formula	symmetry	functional	spin contribution to the Eu magnetic moment [μ_B]
cubic EuB6	No. 221	rev-vdW-DF2	6.66